First-principles data

r2SCAN+rVV10//rev-vdW-DF2 predicts that CHC(O)O* → CC(O)O* + H* on Ir(211) (remark: not checked against measurements) has a ΔE of reaction with adsorbates at infinite separation of -0.54 eV.
DFT-HSE06 predicts that erbium substituting for gallium (Er_Ga) in zincblende gallium arsenide has a sole stable charge state of 0.00 e.
DD-RSH-CAM predicts that hafnium substituting for aluminum (Hf_Al) in Al₇BN₈ [Cm] (an ordered alloy, on the 4b site with 4 N neighbours at a mean 1.90 Å) (remark: the carriers may be the host's own; a charge may not be stable; this method missed its lab check) has a minimum stable charge state of -3 e.
B2GP-PLYP-D3(BJ)//ωB97X-D3(BJ) predicts that gaseous Ni(OH)(Me-amd) (name: (N,N'-dimethylacetamidinato)(hydroxo)nickel) (remark: not checked against measurements; the double hybrid and the other functionals disagree; spin-contaminated; an electronic state is unsure) has an EA_v of -0.35 eV, an adiabatic electron affinity (AEA) of 0.11 eV and a negative-ion vertical detachment energy of 0.39 eV.
r2SCAN on r2SCAN+rVV10 geometries predicts that a surface C atom (bonded to 3 H, and to C of the adsorbate; 1.4 Å above the adsorbate-free surface's top heavy atom) beside reacted acetone (turned into C4H9O (with CH3 from the slab, on Si)) on amorphous SiO2 with 4.1 Si-CH3 per nm² (coverage 0.69 per nm²) (remark: one small patch, and a learned potential made the glass; other products may be lower) has a ground-state Bader charge of C of 0.04 e and a Q_Bader of C (final state, incl. core-hole charge) of -1.10 e.
DFT-r2SCAN gives a defect pair of a zirconium-site vacancy and silicon substituting for hafnium (V_Zr–Si_Hf) in ordered Hf₀.₅Zr₀.₅O₂ [Pc] (polar orthorhombic phase, Hf and Zr in alternate (001) planes, charge -4, C1 symmetry, local vibrational mode: the 2nd highest of 4, mainly a stretch of O-Si) (remark: its lab check passed, but had no case like this) an ω_harm of 897 1/cm, a harmonic wavenumber for ²⁸Si → ³⁰Si isotopic substitution at the Si atom of the defect of 888 1/cm and a harmonic vibrational frequency with ¹⁸O substituted for ¹⁶O at an O site 1.63 Å from the defect Si atom of 873 1/cm.
scalar-relativistic Hartree-Fock predicts that an isolated pair of neutral Ca and Zn atoms (lowest electronic state found, classical scattering by the repulsive part of the potential, by centre-of-mass energy) (remark: not checked against measurements) has a momentum-transfer cross section at 100 eV of 3.57 Å², a momentum-transfer cross section at 300 eV of 2.02 Å², a momentum-transfer cross section at 1000 eV of 1.04 Å² and a momentum-transfer cross section at 3000 eV of 0.519 Å².
PBE0-D3(BJ)/SMD//B3LYP-D4 predicts that the aqueous cleavage of the Si-O bond of Si(CH3)(OH)2-OH (a cluster model of a low-k organosilicate) by HF2⁻ (3 further explicit waters, etchant at 1 mol/L, associative path) (remark: this method missed its lab check; the change with temperature is unreliable) has a log10 k (Eyring, per bond, k in s⁻¹, 80 °C, 1 M etchant) of 1.2.